Q: What does PBE+U give for Gd2O2Se (P-3m1) (+0.75% uniaxial strain along [0001])?
A: The largest spin moment on one atom is 6.842 μB.